Computed values

| compound | functional | initial-state N-I bond length for the ligand that is lost [Å] | total Wiberg-Mayer bond order to the dissociating ligand | relaxed force constant of the dissociating bond [N/m] | q_Bader(leaving ligand) in the reactant [e] | electronic bond dissociation energy without fragment relaxation [kJ/mol] |
|---|---|---|---|---|---|---|
| the gas-phase reaction NI2 → NI + I | PBE0-D3(BJ) | 2.020 | 1.17 | 229 | 0.35 | 160 |